Simulation summary

C7Sn (Cm) by DFT (LDA) -> electronic DOS in a window of about ±0.2 eV centered on the Fermi energy 0.223 states/eV per atom
NbS2 (P-3m1), P = 8 GPa by SCAN -> electronic DOS in a window of about ±0.2 eV centered on the Fermi energy 0.427 states/eV per atom, mean magnitude of the group velocity on the Fermi surface 6.000 10⁵ m/s